| compound | case | theory | remark | transition-state Cu–C bond length for the bond being broken [Å] | ν$_{imag}$ of the transition state (magnitude, slab frozen) [1/cm] | net QTAIM charge on the adsorbate in the transition state [e] | ZPE correction to the forward barrier [eV] |
|---|---|---|---|---|---|---|---|
| reaction Cu(vtms)* → Cu* + vtms* on Cu(111) | vtms: vinyltrimethylsilane, SiC5H12 | rev-vdW-DF2 | DFT didn't follow the whole path | 3.09 | 42 | 0.14 | -0.04 |